DFT results

tetragonal Y₄BiTe₃ (I4/mmm); r²SCAN+D4; spectral width of the hyperbolic region: 0.00 eV; C* value in CIELAB colour space: 10; L* colour parameter: 53; redness (a*): -3; colour coordinate b*: -10; lowest plasma energy E_p over electric-field directions: 4.15 eV
trigonal Co₂Si₃ (P-3m1); r2SCAN meta-GGA; spectral width of the hyperbolic region: 0.00 eV; C* value in CIELAB colour space: 2; L* colour parameter: 73; redness (a*): -1; colour coordinate b*: 2; lowest plasma energy E_p over electric-field directions: 3.09 eV
orthorhombic YFe₅Ga₇ (Imm2); r2SCAN meta-GGA; spectral width of the hyperbolic region: 0.00 eV; C* value in CIELAB colour space: 2; L* colour parameter: 77; redness (a*): 1; colour coordinate b*: 1; lowest plasma energy E_p over electric-field directions: 3.23 eV
orthorhombic Mn₅Ir (Cmmm); r2SCAN meta-GGA; spectral width of the hyperbolic region: 0.00 eV; C* value in CIELAB colour space: 1; L* colour parameter: 79; redness (a*): -1; colour coordinate b*: 1; lowest plasma energy E_p over electric-field directions: 2.36 eV
Sc2Ni (Fd-3m); r²SCAN+rVV10; spectral width of the hyperbolic region: 0.00 eV; C* value in CIELAB colour space: 4; L* colour parameter: 78; redness (a*): -2; colour coordinate b*: -4; lowest plasma energy E_p over electric-field directions: 1.30 eV
PuIn (P4/mmm); r2SCAN meta-GGA; spectral width of the hyperbolic region: 0.00 eV; C* value in CIELAB colour space: 2; L* colour parameter: 81; redness (a*): 0.00; colour coordinate b*: 2; lowest plasma energy E_p over electric-field directions: 1.67 eV
MoGeSi (P4/nmm); r2SCAN meta-GGA; spectral width of the hyperbolic region: 0.00 eV; C* value in CIELAB colour space: 4; L* colour parameter: 74.5; redness (a*): 0.00; colour coordinate b*: -4; lowest plasma energy E_p over electric-field directions: 2.33 eV
tetragonal SrCu₂Sb₂ (P4/nmm); r2SCAN meta-GGA; spectral width of the hyperbolic region: 0.54 eV; C* value in CIELAB colour space: 11; L* colour parameter: 69; redness (a*): -3; colour coordinate b*: -10; lowest plasma energy E_p over electric-field directions: 2.50 eV
β-Ta₂H; r2SCAN meta-GGA; spectral width of the hyperbolic region: 0.00 eV; C* value in CIELAB colour space: 1; L* colour parameter: 75.7; redness (a*): -1; colour coordinate b*: 1; lowest plasma energy E_p over electric-field directions: 5.79 eV
orthorhombic NbPSe (Immm); r2SCAN meta-GGA; spectral width of the hyperbolic region: 0.00 eV; C* value in CIELAB colour space: 4; L* colour parameter: 74; redness (a*): -1; colour coordinate b*: -4; lowest plasma energy E_p over electric-field directions: 2.21 eV
tetragonal Mg₂ZrSn (P4/nmm); r2SCAN meta-GGA; spectral width of the hyperbolic region: 0.00 eV; C* value in CIELAB colour space: 6; L* colour parameter: 78.5; redness (a*): 0.00; colour coordinate b*: -6; lowest plasma energy E_p over electric-field directions: 3.65 eV
NiMn2Te4 (Fd-3m); r2SCAN meta-GGA; spectral width of the hyperbolic region: 0.00 eV; C* value in CIELAB colour space: 2; L* colour parameter: 70; redness (a*): -2; colour coordinate b*: 1; lowest plasma energy E_p over electric-field directions: 3.08 eV